Computed values

CoRbS₂ (R3̄m, rhombohedral) by PBEsol+DMFT -> largest lasting moment of a d shell in the paramagnet 0.000 μB, largest instantaneous moment of a d shell 1.275 μB
Zr₂NbCr₃N₆ (P3m1, trigonal), at the lattice parameters of Cr₃NbTi₂N₆ by PBEsol+DMFT -> largest lasting moment of a d shell in the paramagnet 2.094 μB, largest instantaneous moment of a d shell 2.559 μB